Simulation summary

We ran DD-PBE0 on HSE06 geometries on the Ga–O complex (Ga_Zn–O_i) in IGZO in P2/m (Ga and Zn ordered in rows, charge 0, spin 1/2, about C1 symmetry, nucleus: O with 2 Ga at 1.81 to 1.88 Å, part of the defect and with the most spin) (remark: this charge is never the stable one; the sign means little, as η is near 1) and found that its ¹⁷O quadrupolar coupling constant CQ is -9.11 MHz.
When a Ti-for-Si substitution (Ti_Si) in beta-silicon nitride (ground-state configuration in each charge state) is calculated with HSE06 (remark: the supercell may bias an open shell's anisotropy; not checked against measurements), the change in defect formation energy at -1.5% volumetric strain under hydrostatic deformation, charge state -1, Fermi level at the VBM is 235 meV, the change in defect formation energy at +1.5% volumetric strain under hydrostatic deformation, charge state -1, Fermi level at the VBM is -235 meV, the formation enthalpy change of the defect in charge state -1 with -2% equibiaxial strain in the (001) plane, Fermi energy at the valence-band edge is 307 meV, the formation enthalpy change of the defect in charge state -1 with +2% equibiaxial strain in the (001) plane, Fermi energy at the valence-band edge is -388 meV, the formation enthalpy change of the defect in charge state -1 with uniaxial loading along [100] to -1% strain, preferred orientation, Fermi energy at the valence-band edge is 18 meV and the formation enthalpy change of the defect in charge state -1 with uniaxial loading along [100] to +1% strain, preferred orientation, Fermi energy at the valence-band edge is -98 meV.
When the Cr + I system (two neutral atoms in free space) (lowest electronic state found, head-on collision, vs. center-of-mass energy) is calculated with scalar-relativistic PBE0 (remark: not checked against measurements), the minimum approach distance at an energy of 1 eV is 1.933 Å, the minimum approach distance at an energy of 3 eV is 1.845 Å, the minimum approach distance at an energy of 10 eV is 1.662 Å, the minimum approach distance at an energy of 30 eV is 1.424 Å, the minimum approach distance at an energy of 100 eV is 1.132 Å and the minimum approach distance at an energy of 300 eV is 0.870 Å.
We ran scalar-relativistic LDA on the P + Ge system (two neutral atoms in free space) (lowest electronic state found, head-on collision, vs. center-of-mass energy) (remark: not checked against measurements) and found that its minimum approach distance at an energy of 1000 eV is 0.4902 Å and its minimum approach distance at an energy of 3000 eV is 0.3248 Å.
When the As–Mg complex (As_C–Mg_C) in diamond (carbon) (ground-state configuration in each charge state) is calculated with DD-r2SCAN, the lowest eigenvalue of the elastic dipole tensor in charge state -1, with the Fermi level at the VBM (positive for lattice expansion) is 36.6 eV, the elastic dipole tensor, middle principal component, q = -1, EF at VBM, positive if the defect expands the lattice is 69.0 eV and the maximum principal elastic dipole, charge -1, EF − E_VBM = 0 (positive for expansion) is 69.0 eV.
We ran PBEsol on the polar Pca2₁ phase of ZrO2 with 3.12 cat.% Mn and compensating vacancies on 1.56% of O sites (fully relaxed Zr31MnO63 supercell, one special quasi-random structure) (remark: not checked against measurements) and found that its calculated VBM–CBM gap (counting any defect levels) is 1.4 eV.
We ran r2SCAN + a Boltzmann size-effect model on titanium aluminum carbide 312 in P6_3/mmc (single-crystalline, (10-11) top surface, in-plane current with I ⟂ [-12-10], specularity parameter p = 0 at all surfaces) (remark: not checked against measurements; its bulk resistivity comes from a calculation that missed its lab check) and found that its thin-film resistivity at 295 K and 5 nm thickness is 144 μΩ·cm, its thin-film resistivity at 295 K and 10 nm thickness is 106 μΩ·cm and its thin-film resistivity at 295 K and 20 nm thickness is 84.8 μΩ·cm.
We ran HSE06 on Ir in an interstitial position (Ir_i) in α-quartz silica (charge +1, spin 1, about C2 symmetry, nucleus: Ir with 2 O at 2.08 Å, part of the defect and with the most spin) (remark: transition-metal guests' couplings missed their lab check; the orbital term is left out, and may be large; the isotropic part lacks core polarization; in a test radical the isotropic part was over 25% off the all-electron value) and found that its axial ¹⁹³Ir hyperfine coupling b (A∥ = a + 2b) is 3.42 MHz.
We ran HSE06 on r2SCAN geometries on a Zn atom (neighbours O at 1.99, 2.06, 2.09 and 2.44 Å; H at 1.71 Å; nearest metal Zn at 2.85 Å; 1.71 Å from the defect) at interstitial H (charge -1; as H on metal; nearest metals Zn at 1.7 Å, In at 1.9 Å, In at 2.8 Å, Zn at 3.0 Å and Zn at 3.2 Å) in amorphous In-Ga-Zn oxide (In:Ga:Zn = 3:1:2) (remark: such values missed their lab check; a learned potential made the glass; usually not the lowest form at this charge; includes a lasting rearrangement of the glass) and found that its ⁶⁷Zn NQCC (C_Q) is -13.6 MHz and its electric field gradient asymmetry parameter is 0.14.
When tantalum nitride in P-6m2 (isostructural with WC, tensile axis [0001], superposed isotropic tensile stress held at 2 GPa, remaining stresses relaxed, stress and strain with respect to the hydrostatically expanded crystal) is calculated with RPBE (remark: past the first instability in r2SCAN), the true stress σ at a tensile strain of 17.5% is 83.1 GPa, the true stress σ at a tensile strain of 20% is 89.3 GPa, the true stress σ at a tensile strain of 22.5% is 94.3 GPa, the true stress σ at a tensile strain of 25% is 98.0 GPa, the true stress σ at a tensile strain of 27.5% is 100.7 GPa and the true stress σ at a tensile strain of 30% is 102.1 GPa.
When a Ga atom (bonded to 4 O at 1.80 to 1.89 Å) in amorphous 1:1:2 indium-gallium-zinc oxide (sample 2, generated by quenching, no defect introduced) is calculated with HSE06 on r2SCAN geometries (remark: such values missed their lab check; a learned potential made the glass), the ⁷¹Ga NMR quadrupolar coupling parameter C_Q is -14.8 MHz.
We ran HSE06 on a Ge dangling bond backed by two Si and one Ge near the interface of SiO2 on relaxed Si0.75Ge0.25(001) (0.9 Å into the Si0.75Ge0.25 from interface 1, total charge +1, reaction: Ge-H + H on an anion → bare Ge + H2) (remark: one path at one site in one model; the reactants have a lower arrangement; this method missed its lab check) and found that its EIS relative to isolated DB⁰ + H2(g) + h⁺ at the Si0.75Ge0.25 VBM is 0.30 eV.
When an O atom (bonded to 4 In; 3.95 Å from the defect) at interstitial H (charge +1; as a hydroxyl; nearest metals Zn at 2.4 Å, In at 2.6 Å, Ga at 2.6 Å, In at 2.7 Å and In at 2.8 Å) in amorphous 10:1:1 indium-gallium-zinc oxide is calculated with r2SCAN (remark: not checked against measurements; a learned potential made the glass; without the cell's charged background, about 0.2 eV higher per unit of positive charge; with the core hole its sign may differ), the O 1s binding energy shift without final-state effects, relative to the O average in the defect-free film is -0.25 eV and the initial-state O 1s core-level binding energy shift relative to the same atom in the defect-free structure is 0.01 eV.
We ran ωB97M-V/SMD//B3LYP-D4 on H3PO4-assisted hydrolysis of the Si–N bond in the SiCN cluster model Si(NH2)3-N(CH3)SiH3 in aqueous solution (plus 3 explicit H2O, etchant conc. 1 M, proceeding associatively) (remark: this method missed its lab check) and found that its electronic energy of the reactant complex relative to the isolated reactants is -85.9 kJ/mol, its relative electronic energy of the first intermediate (adduct, separated reactants = 0) is -111.4 kJ/mol, its second-step (2 H transfers) transition-state electronic energy relative to the reactants at infinite separation is -88.3 kJ/mol, its electronic energy of the second intermediate (adduct) relative to the isolated reactants is -156.4 kJ/mol, its ΔE‡ of TS3 for 2 H transfers, measured from the separated reactants is -109.2 kJ/mol and its electronic energy of the adduct (third intermediate) referenced to the infinitely separated reactants is -127.7 kJ/mol.
We ran HSE06 on monoclinic P21/c ZrO2 with 6.25% cation-site Ag doping and 4.69% of O sites vacant for charge compensation (fully relaxed Zr30Ag2O61 supercell, one special quasi-random structure) and found that its mean static dielectric constant at fixed strain is 18.8, its smallest eigenvalue of the static εr tensor at zero strain change is 16.4, its intermediate principal component of the static permittivity tensor (clamped) is 19.7 and its ε_max^S (static, largest principal value) is 20.4.
When cleavage of hydrogen from surface-bound SiH2N(CH3)2, with SiHN(CH3)2 and H both staying adsorbed, on CoSi2(111) terminated by silicon is calculated with harmonic transition-state theory on RPBE//rev-vdW-DF2, the log₁₀ of the forward rate constant kf (s⁻¹) at 200 °C is 7.5, the log₁₀ of the forward rate constant kf (s⁻¹) at 300 °C is 8.5, the log₁₀ of the forward rate constant kf (s⁻¹) at 400 °C is 9.2 and the log10 of the reverse rate constant in s⁻¹ at 300 °C, per site at unit coverages is 8.3.
When 4H hexagonal silver (crystal structure from r2SCAN) is calculated with r2SCAN, the Fermi velocity averaged over the Fermi surface is 14.7 ×10⁵ m/s.
When monolayer 2H-WSe2:V (free-standing), V on the W site with an adjacent vacancy of Se is calculated with r2SCAN+rVV10 + spin-orbit coupling (remark: such values missed their lab check), the (-/2-) CTL above the VBM is 1.94 eV, the (-/2-) CTL below the CBM is -0.52 eV and the ε(-1/-2) vs. vacuum is -3.15 eV.
When the third transition state in the aqueous cleavage of the Si-N bond of SiF3-N(SiH3)2 (a cluster model of silicon nitride) by NH2OH (by its O) (3 further explicit waters, etchant at 1 mol/L, associative path; at this point: Si-O forms) is calculated with ωB97M-V/SMD//B3LYP-D4, the Si–N(leaving group) Wiberg bond index is 0.44, the IAO charge on the central Si atom is 1.97 e, the IAO atomic charge on the departing N atom is -1.10 e and the WBI of the forming Si–O bond is 0.10.
When oxygen-deficient Al-doped rutile TiO2 (2 Ti-site Al and 1 O vacancy in 8 f.u.) (most stable configuration found, (101)-oriented film, -1% in-plane biaxial strain, P1 symmetry, axes of the ideal rutile cell) is calculated with PBEsol (remark: not checked against measurements; undoped rutile TiO2 comes out much too soft; includes local shifts around the defects), the mean Ti polar displacement along the a axis is 0.037 Å, the average b-axis polar displacement of titanium atoms is 0.038 Å, the avg. Ti polar shift ∥ c is 0.045 Å and the ionic polarisation (point-charge model, formal valences) is 12.5 μC cm⁻².
We ran PBEsol ΔSCF on r2SCAN+rVV10 geometries on a surface Cu atom (bonded to 9 Cu, and to O of the adsorbate; 0.1 Å above the adsorbate-free surface's top heavy atom) beside intact adsorbed acetone on bare Cu(111) slab (adsorbed at an areal density of 1.14/nm²) and found that its Cu 2p3/2 binding energy (referenced to the Fermi level, calibrated to one measured line) is 932.47 eV and its ΔEB(Cu 2p3/2) relative to the substrate line is -0.34 eV.
When N in an interstitial position (N_i) in palladium in Fm-3m (in equilibrium with N2 at 1 bar, compound phases excluded) is calculated with RPBE on rescaled r2SCAN geometries (remark: the same calculation in r2SCAN missed its lab check on heats of solution; run without spin, though r2SCAN would give the crystal moments), the common logarithm of the equilibrium N-to-host atom ratio in solid solution at 100 °C is -26.7, the common logarithm of the equilibrium N-to-host atom ratio in solid solution at 400 °C is -16.6 and the common logarithm of the equilibrium N-to-host atom ratio in solid solution at 800 °C is -11.8.
We ran optB88-vdW//rev-vdW-DF2 on CH2NH_ads on ruthenium (10-11) (remark: the same calculation in rev-vdW-DF2 missed its lab check on binding energies) and found that its ΔG_ads (harmonic approximation, 200 °C, 10 Pa) is -1.00 eV, its ΔG_ads (harmonic approximation, 300 °C, 10 Pa) is -0.73 eV and its ΔG_ads (harmonic approximation, 400 °C, 10 Pa) is -0.45 eV.
We ran r2SCAN+rVV10//rev-vdW-DF2 on the reaction MoO(OH)* → MoO* + OH* on Mo/Si-terminated tetragonal MoSi2(110) (remark: the same calculation in rev-vdW-DF2 missed its lab check) and found that its activation barrier relative to the adsorbed reactant is 1.90 eV.
We ran CCSD(T)//ωB97X-D3(BJ) on the gas-phase dissociative electron attachment e⁻ + HfF3(NMe2) → HfF3⁻ + NMe2 (remark: not checked against measurements) and found that its Eth (thermochemical, 0 K) is 2.84 eV.
When the unimolecular decomposition ReOF4⁻ → O + ReF4⁻ in vacuum is calculated with ωB97M-V//ωB97X-D3(BJ) (remark: not checked against measurements; far from the other functionals; a ground state's spin is unsure), the dissociation energy (T = 0 K) is 5.86 eV.
When the reaction Ni(acac)* → Ni* + acac* on Si-terminated NiSi2(111) (acac: acetylacetonate) is calculated with harmonic transition-state theory on rev-vdW-DF2 (remark: this method missed its lab check on barriers; the barrier may be far too high, as the path may not begin at the reactant's lowest pose; an earlier saddle may be higher), the log₁₀ of the forward rate constant kf (s⁻¹) at 200 °C is 6.2, the log₁₀ of the forward rate constant kf (s⁻¹) at 300 °C is 7.7, the log₁₀ of the forward rate constant kf (s⁻¹) at 400 °C is 8.7 and the log10 of the reverse rate constant in s⁻¹ at 300 °C, per site at unit coverages is 7.9.
When La4Sb3 in I-43d (r2SCAN structure) is calculated with r2SCAN (remark: without dispersion, so weakly bound layers or chains may lie too far apart), the Fermi velocity averaged over the Fermi surface is 2.21 ×10⁵ m/s.
We ran r2SCAN+rVV10 on the reaction Al(CH3)3(g) + H* → Al(CH3)2* + CH4(g) (exchange with a surface group; the two bonds swap partners) at a surface Si atom at a step's edge on H-covered 4H-SiC(000-1) surface with steps one bilayer high (2.62 nm² supercell) and found that its zero-point energy correction to the activation energy from the adsorbed state is -0.01 eV, its ZPE correction to the apparent activation barrier, measured from the separated reactants is 0.03 eV, its zero-point correction to E_ads before reaction is 0.04 eV and its change in the reaction energy on including ZPE, for separated reactants going to separated products is 0.07 eV.
When the reaction MoO2(CH3C(O)CC(CH3)O)(acac)* → MoO2(acac)* + CH3C(O)CC(CH3)O* on Mo(110) (acac: acetylacetonate) is calculated with optB88-vdW//rev-vdW-DF2 (remark: the same calculation in rev-vdW-DF2 missed its lab check; close to its periodic image, so may depend on the cell's size; the barrier may be too low, as DFT didn't follow the whole path; the barrier may be far too high, as the path may not begin at the reactant's lowest pose), the activation barrier relative to the adsorbed reactant is 0.63 eV.
We ran one-shot HSE06 on r2SCAN+rVV10 orbitals and geometries on an M-phase (P21/c) HfO2 (-111) film with 6 layers of metal ions and vacuum on both sides (bare slab, 2 Sm_Hf + 1 V_O per 44 Å² cell, Sm in the topmost cation layer) (remark: not checked against measurements; the k-mesh can miss a band edge; 4f levels left out) and found that its IP (surface near the dopants) is 6.30 eV, its E_vac − E_VBM at the far surface is 7.60 eV, its E_vac − E_CBM at the surface near the dopants is 1.41 eV, its χ (surface far from the dopants) is 2.70 eV and its calculated VBM–CBM gap (counting any surface states) is 4.9 eV.
We ran RPBE ΔSCF on r2SCAN+rVV10 geometries on a surface O atom (bonded to 3 Ti, and to Si of the adsorbate; 0.1 Å above the adsorbate-free surface's top heavy atom) beside the adsorbed product of the step O-H* + SiMe3(NMe2) → O-SiMe3* + HNMe2 on TiN(111) slab capped by a complete O plane in place of the next N plane, with one O–H bond per three capping O atoms (adsorbed at an areal density of 1.08/nm²) (remark: its lab check passed, but had no case like this; an idealized termination; the product may have lower forms) and found that its O 1s binding energy (referenced to the Fermi level, calibrated to one measured line) is 531.45 eV.